DFT results

We ran ωB97M-V/SMD//B3LYP-D4 with no outer waters on aqueous [CrO4]²⁻ (tetrahedral, singlet) and found that its chromium–oxo Wiberg bond order (WBO) is 1.35.